Simulation summary

## Y3Au2Si (P4/mmm)
BLYP results
E_form: -0.79 eV/atom

## MgScZnSn (F-43m)
r2SCAN+rVV10 results
E_form: -0.26 eV/atom

## VRuIrGa (F-43m, #216)
PBEsol results
E_form: -0.42 eV/atom

## ordered Ti0.75Zr0.25 (P-6m2, #187)
PBEsol results
E_form: 0.05 eV/atom